C on N's site next to Ti on Al's site in wurtzite AlN (P63mc) (charge -1, spin 1/2, about Cs symmetry, nucleus: Al with 4 N at 1.87 to 1.90 Å, 3.03 Å from the atom with the most spin, mean of 2 alike) was studied in HSE06, where its quadrupole coupling eQVzz/h of ²⁷Al equals 1.38 MHz, its field-gradient asymmetry η equals 0.15, its net spin on the atom (in its Voronoi cell) equals 0.004 electrons, its net s spin on the atom (in its PAW sphere) equals 0.002 electrons, its net p spin on the atom (in its PAW sphere) equals 0.001 electrons and its net d spin on the atom (in its PAW sphere) equals 0.001 electrons.